Computed values

Compound, Space group, Case, Method, Resistivity from phonons at 300 K (in the basal plane) [μΩ cm], Resistivity from phonons at 300 K (along c) [μΩ cm], Electron-phonon coupling constant λ, Electrons' mean free path at 300 K [nm]
AgCuAl2, I4/mmm, on the lattice of AgCuZn2, r²SCAN, 9.031, 8.243, 0.436, 10.81